First-principles data

At the HSE12s level, Mn5Ga2Ge [I-4m2, #119] (ε_biax = -1% in the (001) plane) (remark: not the ground state) shows a net magnetization of 0.0 Bohr magnetons per atom.